Computed values

[r2SCAN meta-GGA] H_i in a-In-Ge-O (In:Ge = 5:1), Δμ = 0 relative to ½H2, E_F = CBM, sample 4 with 155 atoms (remark: a learned potential made the glass; the activation energy is too high, to judge by measurements on In-Ga-Zn oxides): sum of the lowest formation energy and the long-range migration barrier, charge +1 = -0.40 eV